Simulation summary

At the PET-OMAD-S (machine-learned potential) level, tetragonal HfTa4N4 (I4/m) shows a heat of formation of -1.2 eV/atom.

According to TPSS, a selenium-on-phosphorus substitution (Se(P)) (site 1 of 2) in trigonal AlB3P2As2 (P3m1) (1 in 8) has a density of states within about 0.4 eV of the Fermi energy of 0.166 states/eV per atom.

According to vdW-DF-cx, a neutral vacancy on the tantalum sublattice (V(Ta)) in trigonal HfTaSnS6 (P3m1) (36-atom cell) has a density of states within about 0.4 eV of the Fermi energy of 0.203 states/eV per atom.

At the PBEsol level, a film, in (100) orientation, of LaIr2Al2 (about 8 Å thick (on the ordered crystal's own axes), with Ga for the outermost Al) shows a ⟨dNN⟩ of 2.572 Å, a thickness d from the bottommost to the topmost atom of 6.853 Å and a distance from a substituent to the closest unsubstituted atom of the slab of 2.490 Å.

At the rVV10 level, monoclinic BiInSb2Se6 (Cm) shows a heat of formation of -0.3 eV/atom.

According to PBEsol+DMFT, neutral cobalt on the iron site (Co(Fe)) (6-fold site) in rhombohedral FeCo2 (R3m) (24-atom cell) has a maximum PM-phase persistent d-shell moment of 2.437 μB and a max. d-shell μ_inst of 2.727 μB.

According to r2SCAN, a (001) slab of triclinic Sn2HgBi2 (P-1) (11.5 Å film) has a work function φ of 4.1 eV.

According to WC, a neutral vacancy on the palladium sublattice (V(Pd)) in rhombohedral SrPdZnGa (R3m) (32-atom cell, from the pure elements) (remark: doubtful: it includes the strain energy of another functional's geometry) has a ΔEf of 1.8 eV.

At the HSE06 level, a boron-on-carbon substitution (B(C)) in trigonal Ti2W4CN5 (P3m1) (1 in 4) shows a ΔE_sub of 1.2 eV.

According to PBEsol, neutral carbon on the nitrogen site (C(N)) in tetragonal Al4CN2O (I-42m) (40-atom cell) has a net spin magnetisation per cell of 1 μB and a maximum spin magnetic moment on a single atom of 0.271 μB.

At the r2SCAN level, GeSi5 (R32) shows a calculated Eg^dir of 1.165 eV.

According to HSE06+D3(BJ), orthorhombic Ta2WVS8 (Pmm2) has a calculated energy band gap of 0.0 eV.